DFT results

- ordered Si₀.₅Ge₀.₅(1 0 0) surface (Ama2), 3.9 Å thick hydrogen-passivated film: PBE0@PBE computed E_gap 3.49 eV [experiment: Si0.5Ge0.5 (alloy, amorphous): optical gap 1.43 eV (film, hydrogenated a-Si,Ge:H, about 50 at.% Ge, magnetron sputtered, Tauc plot)]
- HfO₂(0 1 0) surface (Pca2₁), 5.0 Å thin film: HSE06@PBE ionization energy 8.36 eV
- GeSSe (P3m1), 2D slab, layer count 2: MACE-MPA-0+D3(BJ) (machine-learned potential) cleavage energy Ecl 0.49 J/m²
- Ga₃Te₂S, 2D slab: DFT-HSE06 computed E_gap 2.43 eV
- Hg3S2Te (P3m1), (11-20) surface, 8.5 Å film: DFT-HSE06 electron affinity (EA) 4.22 eV
- WTaS₂Se₂ (P6̄m2), point defect Br_S, 1/8 substitution: PET-OMAD-S (machine-learned potential) (remark: doubtful: it includes the strain energy of another functional's geometry) substitutional energy 1.29 eV
- PbZnS2 (R3m): WC computed E_gap 0.84 eV
- GaCuI₄ (C2/m), 2D slab, layer count 2: PET-OMat-S+D3(BJ) (machine-learned potential) cleavage energy Ecl 0.30 J/m²
- SbNbS4 (P-6m2), Br substituting for S (next to 3 Sb), 1 in 16: PBE+D3(BJ) substitutional energy -0.78 eV
- ordered Na₁.₅Li₁.₅Bi (P6̄m2), point defect Zn_Li (9-fold site), with 16.7% zinc: DFT-PBE a 5.203 angstrom, lattice constant c 9.241 angstrom, average distance from the impurity site to the 9 nearest atoms 3.251 angstrom, volumetric strain based on volume per atom 0.839 %
- HgCd₂STe₂(0 1 0) surface (Imm2), 8.9 Å thin film: r²SCAN+rVV10 (remark: doubtful: it includes the strain energy of another functional's geometry) E_surf 0.34 J/m²
- beta-Ge3N4 (P63/m): HSE06@PBE computed Eg (direct) 3.600 eV